DFT results

formula & symmetry & method & enthalpy of formation [eV per atom] \\
\hline
TaNbVN3 & P3 & r²SCAN & -1.2 \\
WV3S8 & P-6m2 & HSE06+D3(BJ) & -1.1 \\